Calculated properties

Formula & Symmetry & System & Theory & Computed direct band gap [eV] & measured \\
\hline
VNb$_2$TaO$_{10}$ & #6 & at 1.5 GPa & r2SCAN & 1.569 & - \\
AlInN$_2$ & #33 & -1% uniaxial strain along [010] & GLLB-SC & 2.906 & Al0.5In0.5N (alloy, wurtzite, P63mc): optical gap = 2.56 eV (film, sputtered on sapphire, degenerate n-type 10^20-10^21 cm-3, Burstein-Moss shifted) \\